ωB97M-V//r2SCAN+rVV10 predicts that the reaction O-SiPh(OMe)2* + H → O-SiPh(OMe)* + MeOH (ligand's removal by a hydrogen atom; following O-H* + SiPh(OMe)3 → O-SiPh(OMe)2* + MeOH; the grafted Si is bonded to one O of the surface) on hydroxylated α-cristobalite SiO2(101) with 4.9 single silanols per nm² (slab model with a 1.63 nm² lateral cell) (remark: not checked against measurements) has a reaction energy (from the separated reactants to the separated products) of 1.18 eV.
rev-vdW-DF2 predicts that conversion of the ring species cyclo[C(CHCH3)CHCHCHCH]* to cyclo[C(CHCH2)CHCHCHCH]* with release of H* onto Ru(0001) (remark: not checked against measurements) has a reaction energy (each species adsorbed separately) of -0.41 eV.
RPBE//rev-vdW-DF2 predicts that MoOCl4* → MoCl4* + O* on Mo(110) (remark: this method puts whole depositions too far uphill) has a reaction energy (each species adsorbed separately) of -1.12 eV.